Simulation summary

Formula, Case, Theory, Share of the equilibrium shape on {112} [%]
glaserite tripotassium sodium disulfate, face: (1 1 2), r²SCAN, 0.0